Computed values

At the r2SCAN+U level, the random-alloy phase of LuV0.25Ni0.75O3 in Pnma shows an average volume per atom of 10.6 A^3/atom.
At the r2SCAN+rVV10 level, Sb2S6O21 in P-1 shows an exfoliation energy per unit area of 22.1 meV/Å², an energy cost per atom of exfoliating a layer of 24 meV/atom and a single-layer ionisation potential of 9.19 eV.
At the r2SCAN+rVV10 level, TiSnS3 in P21/m shows a Φ_monolayer of 5.45 eV, a layer thickness between outermost atomic planes of 6.02 Å, a stacking period per layer in the parent crystal of 8.72 Å and a minimum interatomic separation between neighbouring layers of 3.57 Å.
At the r2SCAN with HSE06 band edges level, N on O's site in Cu2MoO4 in Fddd shows a no. of unpaired electrons for defect charge 0 of 1 and a no. of unpaired electrons for defect charge -1 of 0.00.
According to r2SCAN+rVV10 with HSE06 band edges, the H_i defect in lead diselenide in Pa-3 (in the growth regime where the defect forms most readily) has a defect formation enthalpy with the Fermi energy at midgap of 0.19 eV.
At the r2SCAN with HSE06 band edges level, the Na_Mg defect in Na4MgTeO6 in C2 (remark: further charges may be stable) shows a (0/-) acceptor level above the valence band of 1.80 eV and a (0/-) acceptor level below the conduction band of 2.80 eV.
According to r2SCAN+rVV10, BaYGa in Cmcm has a layer thickness between outermost atomic planes of 8.46 Å, a stacking period per layer in the parent crystal of 12.30 Å and a minimum interatomic separation between neighbouring layers of 4.66 Å.
According to r2SCAN+U, the (010) surface of CaMn2O4 in Pbcm (top layer 2 O, then 2 Mn) has an atom-projected moment m of the Mn atoms closest to the surface of 3.03 μ_B.
According to r2SCAN+rVV10, Cd3GeCl8 in R-3m has a ΔEf of -1.29 eV per atom.
At the DFT-r2SCAN level, the (11-1) surface of silver plumbite in C2/c (top layer a half-occupied layer of Ag, then PbO, from the bulk band edges) shows an electron affinity χ of 3.21 eV.
According to DFT-HSE06, Mo on Bi's site in Bi10Mo3O24 in C2 (site 4c at 0.24 0.48 0.81) (remark: From another starting structure this defect rearranged the whole cell, so a lower form exists, its energies are upper limits, and its levels may be wrong) has a (-/2-) double acceptor level above the valence band of 3.37 eV and a (-/2-) double acceptor level below the conduction band of 0.44 eV.
At the DFT-HSE06 level, the Nb_Hf defect in Sr7Hf(BO3)6 in R-3 shows a (+/0) donor level above the valence band of 3.14 eV, a (+/0) donor level below the conduction band of 2.98 eV, a (0/-) acceptor level above the valence band of 4.21 eV, a (0/-) acceptor level below the conduction band of 1.91 eV, a (-/2-) double acceptor level above the valence band of 5.18 eV and a (-/2-) double acceptor level below the conduction band of 0.94 eV.
According to r2SCAN with HSE06 band edges, Zr on La's site in ZrCuSiAs-type LaZnAsO in P4/nmm has a (+/0) donor level above the valence band of 1.30 eV and a (+/0) donor level below the conduction band of 0.01 eV.
At the r2SCAN+U level, Sr2CoWO6 in P-1 shows a ΔEf of -2.63 eV per atom.
At the r2SCAN+rVV10 with HSE06 band edges level, the V_Ag defect in AgCuGa2Te2Se2 in C2 shows a (0/-) acceptor level above the valence band of 0.04 eV and a (0/-) acceptor level below the conduction band of 1.15 eV.
At the DFT-r2SCAN level, the (001) surface of U3Si2C2 in I4/mmm (top layer a half-occupied layer of U, then Si, U and C) shows an atom-projected moment m of the U atoms closest to the surface of 2.22 μ_B.
According to DFT-HSE06, the (011) surface of NiSb2F12 in P-1 (ending in F over F and F, from the bulk band edges) has an electron affinity χ of 5.69 eV.
At the DFT-r2SCAN level, the (110) surface of LiAlSi in F-43m (top layer LiAlSi, then LiAlSi, from the bulk band edges) shows an electron affinity χ of 3.54 eV.
According to DFT-HSE06, the (11-1) surface of ordered CuIn0.5Ga0.5TeSe in C2 (top layer Se, then In, from the bulk band edges) has an electron affinity χ of 4.49 eV.
At the DFT-HSE06 level, the V_Sr defect in SrLaSbTe in R3m shows a (2+/2-) transition level above the valence band of 0.40 eV and a (2+/2-) transition level below the conduction band of 0.51 eV.
At the DFT-r2SCAN level, a random alloy of Ti0.5Nb1.5GaC in P63/mmc shows a ΔEf of -0.68 eV per atom.
At the DFT-HSE06 level, the Mg_Zn-N_O associate in zinc oxide (remark: the host may rearrange around Mg_Zn–N_O(+3); the host may rearrange around N_O(+3)) shows a pair binding energy (energy released on pairing) for (Mg_Zn-N_O)³⁺ from Mg_Zn⁰ + N_O³⁺ of -0.19 eV.
At the DFT-r2SCAN level, Si on Al's site next to Zr on Al's site in wurtzite AlN in P63mc (remark: the host may rearrange around Si_Al–Zr_Al(-2)) shows a pair binding energy (energy released on pairing) for (Si_Al-Zr_Al)²⁻ from Si_Al⁻ + Zr_Al⁻ of 1.47 eV.
At the r2SCAN with HSE06 band edges level, the Ta_Na defect in NaBa3TaO6 in R-3c (remark: further charges may be stable) shows an emission linewidth at room temperature for hole capture by the +3 charge state of 0.63 eV.